scission of surface-bound Mo(CH₃)Cl₃ into surface-bound MoCl₃ and CH₃ on Mo(111) was studied in rev-vdW-DF2 (remark: this method missed its lab check; only an estimate, as no saddle converged; further bonds break past the saddle), where its activation barrier from the adsorbed reactant equals 0.00 eV.

Within RPBE//rev-vdW-DF2, CH₃C(C)O* dissociation into CH₃CO* and C* on Ru(0001) is found to have an activation barrier from the adsorbed reactant of 0.51 eV.